crystal, space group, system, theory, energy relative to the I-43d structure [meV/atom]
beta-Si3N4, P63/m, started as P63, vdW-DF-C09, -53.65